Simulation summary

Mg2Ru2O8ClF (Cm) / rev-vdW-DF2 (remark: doubtful: it includes the strain energy of another functional's geometry) / energy of mixing from MgRuO4F and MgRuO4Cl in the C2/m structure: 2.667 meV/atom